First-principles data

trigonal Ni₂₅Si₉ (P-3, #147) by r²SCAN, harmonic → lowest optical phonon frequency ω_opt(Γ) in r2SCAN (< 0 if imaginary) -40 cm⁻¹, r2SCAN maximum zone-center phonon frequency without the nonanalytic correction 428 cm⁻¹, lowest phonon frequency at cell-doubling wave vectors from r2SCAN (negative values denote imaginary modes) -25 cm⁻¹, frequency of the most unstable phonon mode from r2SCAN (negative, or 0 if all modes are stable) -40 cm⁻¹, max. phonon freq. (r2SCAN) 428 cm⁻¹
cubic Ti₄Sb₃ (I-43d, #220) by r²SCAN, harmonic → lowest optical phonon frequency ω_opt(Γ) in r2SCAN (< 0 if imaginary) 66 cm⁻¹, r2SCAN maximum zone-center phonon frequency without the nonanalytic correction 245 cm⁻¹, lowest phonon frequency at cell-doubling wave vectors from r2SCAN (negative values denote imaginary modes) 52 cm⁻¹, frequency of the most unstable phonon mode from r2SCAN (negative, or 0 if all modes are stable) 0 cm⁻¹, max. phonon freq. (r2SCAN) 245 cm⁻¹, average phonon frequency (r2SCAN) 163 cm⁻¹
hexagonal Ba₃ZnSb₂O₉ (P6₃/mmc, #194) by r²SCAN, harmonic → lowest optical phonon frequency ω_opt(Γ) in r2SCAN (< 0 if imaginary) 40 cm⁻¹, r2SCAN maximum zone-center phonon frequency without the nonanalytic correction 754 cm⁻¹, lowest phonon frequency at cell-doubling wave vectors from r2SCAN (negative values denote imaginary modes) 27 cm⁻¹, frequency of the most unstable phonon mode from r2SCAN (negative, or 0 if all modes are stable) 0 cm⁻¹, max. phonon freq. (r2SCAN) 754 cm⁻¹, average phonon frequency (r2SCAN) 296 cm⁻¹
monoclinic HfSi₂O₆ (C2/c, #15) by r²SCAN, harmonic → lowest optical phonon frequency ω_opt(Γ) in r2SCAN (< 0 if imaginary) 95 cm⁻¹, r2SCAN maximum zone-center phonon frequency without the nonanalytic correction 1114 cm⁻¹, lowest phonon frequency at cell-doubling wave vectors from r2SCAN (negative values denote imaginary modes) 46 cm⁻¹, frequency of the most unstable phonon mode from r2SCAN (negative, or 0 if all modes are stable) 0 cm⁻¹, max. phonon freq. (r2SCAN) 1195 cm⁻¹, average phonon frequency (r2SCAN) 498 cm⁻¹
Ag2BeSnSe4 (I-4) by r²SCAN, harmonic → lowest optical phonon frequency ω_opt(Γ) in r2SCAN (< 0 if imaginary) 28 cm⁻¹, r2SCAN maximum zone-center phonon frequency without the nonanalytic correction 456 cm⁻¹, lowest phonon frequency at cell-doubling wave vectors from r2SCAN (negative values denote imaginary modes) 28 cm⁻¹, frequency of the most unstable phonon mode from r2SCAN (negative, or 0 if all modes are stable) 0 cm⁻¹, max. phonon freq. (r2SCAN) 477 cm⁻¹, average phonon frequency (r2SCAN) 163 cm⁻¹
CoRu3 (P63/mmc) by r²SCAN, harmonic → lowest optical phonon frequency ω_opt(Γ) in r2SCAN (< 0 if imaginary) 124 cm⁻¹, r2SCAN maximum zone-center phonon frequency without the nonanalytic correction 269 cm⁻¹, lowest phonon frequency at cell-doubling wave vectors from r2SCAN (negative values denote imaginary modes) 104 cm⁻¹, frequency of the most unstable phonon mode from r2SCAN (negative, or 0 if all modes are stable) 0 cm⁻¹, max. phonon freq. (r2SCAN) 290 cm⁻¹, average phonon frequency (r2SCAN) 196 cm⁻¹
rhombohedral Zr₃NbC₄ (R-3m, #166) by r²SCAN, harmonic → lowest optical phonon frequency ω_opt(Γ) in r2SCAN (< 0 if imaginary) 113 cm⁻¹, r2SCAN maximum zone-center phonon frequency without the nonanalytic correction 685 cm⁻¹, lowest phonon frequency at cell-doubling wave vectors from r2SCAN (negative values denote imaginary modes) 76 cm⁻¹, frequency of the most unstable phonon mode from r2SCAN (negative, or 0 if all modes are stable) 0 cm⁻¹, max. phonon freq. (r2SCAN) 685 cm⁻¹, average phonon frequency (r2SCAN) 375 cm⁻¹
cubic Pb₈Ti₇VO₂₄ (Pm-3m, #221) by harmonic phonons (r²SCAN, with PBEsol+U's Born charges) → lowest optical phonon frequency ω_opt(Γ) in r2SCAN (< 0 if imaginary) -221 cm⁻¹, r2SCAN maximum zone-center phonon frequency without the nonanalytic correction 805 cm⁻¹, lowest phonon frequency at cell-doubling wave vectors from r2SCAN (negative values denote imaginary modes) -209 cm⁻¹, frequency of the most unstable phonon mode from r2SCAN (negative, or 0 if all modes are stable) -221 cm⁻¹, max. phonon freq. (r2SCAN) 805 cm⁻¹
orthorhombic BaCuScS₃ (Cmcm, #63) by r²SCAN, harmonic → lowest optical phonon frequency ω_opt(Γ) in r2SCAN (< 0 if imaginary) 65 cm⁻¹, r2SCAN maximum zone-center phonon frequency without the nonanalytic correction 316 cm⁻¹, lowest phonon frequency at cell-doubling wave vectors from r2SCAN (negative values denote imaginary modes) 41 cm⁻¹, frequency of the most unstable phonon mode from r2SCAN (negative, or 0 if all modes are stable) 0 cm⁻¹, max. phonon freq. (r2SCAN) 348 cm⁻¹, average phonon frequency (r2SCAN) 186 cm⁻¹
tetragonal Ba₃Ga₂O₆ (I4/mmm, #139) by r²SCAN, harmonic → lowest optical phonon frequency ω_opt(Γ) in r2SCAN (< 0 if imaginary) 66 cm⁻¹, r2SCAN maximum zone-center phonon frequency without the nonanalytic correction 599 cm⁻¹, lowest phonon frequency at cell-doubling wave vectors from r2SCAN (negative values denote imaginary modes) -223 cm⁻¹, frequency of the most unstable phonon mode from r2SCAN (negative, or 0 if all modes are stable) -223 cm⁻¹, max. phonon freq. (r2SCAN) 636 cm⁻¹
monoclinic NiPtGe₂ (P2₁/m, #11) by r²SCAN, harmonic → lowest optical phonon frequency ω_opt(Γ) in r2SCAN (< 0 if imaginary) 78 cm⁻¹, r2SCAN maximum zone-center phonon frequency without the nonanalytic correction 266 cm⁻¹, lowest phonon frequency at cell-doubling wave vectors from r2SCAN (negative values denote imaginary modes) 54 cm⁻¹, frequency of the most unstable phonon mode from r2SCAN (negative, or 0 if all modes are stable) 0 cm⁻¹, max. phonon freq. (r2SCAN) 272 cm⁻¹, average phonon frequency (r2SCAN) 159 cm⁻¹
tetragonal ZrNbAg (P4/nmm, #129) by r²SCAN, harmonic → lowest optical phonon frequency ω_opt(Γ) in r2SCAN (< 0 if imaginary) 79 cm⁻¹, r2SCAN maximum zone-center phonon frequency without the nonanalytic correction 227 cm⁻¹, lowest phonon frequency at cell-doubling wave vectors from r2SCAN (negative values denote imaginary modes) 34 cm⁻¹, frequency of the most unstable phonon mode from r2SCAN (negative, or 0 if all modes are stable) 0 cm⁻¹, max. phonon freq. (r2SCAN) 227 cm⁻¹, average phonon frequency (r2SCAN) 139 cm⁻¹
monoclinic GdSbBr₆ (C2, #5) by harmonic phonons (r²SCAN+rVV10, with PBEsol's Born charges) → lowest optical phonon frequency ω_opt(Γ) in r2SCAN (< 0 if imaginary) 34 cm⁻¹, r2SCAN maximum zone-center phonon frequency without the nonanalytic correction 189 cm⁻¹, lowest phonon frequency at cell-doubling wave vectors from r2SCAN (negative values denote imaginary modes) 14 cm⁻¹, frequency of the most unstable phonon mode from r2SCAN (negative, or 0 if all modes are stable) 0 cm⁻¹, max. phonon freq. (r2SCAN) 211 cm⁻¹, average phonon frequency (r2SCAN) 99 cm⁻¹
Ruddlesden–Popper Sr₃Ti₂O₇ (I4/mmm, #139) by r²SCAN, harmonic → lowest optical phonon frequency ω_opt(Γ) in r2SCAN (< 0 if imaginary) 85 cm⁻¹, r2SCAN maximum zone-center phonon frequency without the nonanalytic correction 689 cm⁻¹, lowest phonon frequency at cell-doubling wave vectors from r2SCAN (negative values denote imaginary modes) 50 cm⁻¹, frequency of the most unstable phonon mode from r2SCAN (negative, or 0 if all modes are stable) 0 cm⁻¹, max. phonon freq. (r2SCAN) 824 cm⁻¹, average phonon frequency (r2SCAN) 307 cm⁻¹
orthorhombic Rh₅Sn₃ (Pbam, #55) by r²SCAN, harmonic → lowest optical phonon frequency ω_opt(Γ) in r2SCAN (< 0 if imaginary) 48 cm⁻¹, r2SCAN maximum zone-center phonon frequency without the nonanalytic correction 245 cm⁻¹, lowest phonon frequency at cell-doubling wave vectors from r2SCAN (negative values denote imaginary modes) 22 cm⁻¹, frequency of the most unstable phonon mode from r2SCAN (negative, or 0 if all modes are stable) 0 cm⁻¹, max. phonon freq. (r2SCAN) 245 cm⁻¹, average phonon frequency (r2SCAN) 141 cm⁻¹
BiTiRuO6 (P312) by harmonic phonons (r²SCAN, with PBEsol+U's Born charges) → lowest optical phonon frequency ω_opt(Γ) in r2SCAN (< 0 if imaginary) 70 cm⁻¹, r2SCAN maximum zone-center phonon frequency without the nonanalytic correction 665 cm⁻¹, lowest phonon frequency at cell-doubling wave vectors from r2SCAN (negative values denote imaginary modes) 45 cm⁻¹, frequency of the most unstable phonon mode from r2SCAN (negative, or 0 if all modes are stable) 0 cm⁻¹, max. phonon freq. (r2SCAN) 682 cm⁻¹, average phonon frequency (r2SCAN) 342 cm⁻¹